Calculated properties

Q: What does r2SCAN+rVV10 give for Pnnm FeP2(010) on C2/m Y2Si2O7(110)?
A: The separation work is 0.88 J/m2, the shortest interatomic distance across the interface is 1.66 Å and the interface dipole potential is 0.98 eV.

Task: estimate the r2SCAN+rVV10 result for RbO(011) [Immm] on a CuSbS2(001) [Pnma] substrate.
Answer: separation work 0.51 J/m2, shortest interatomic distance across the interface 3.27 Å and interface dipole potential -3.45 eV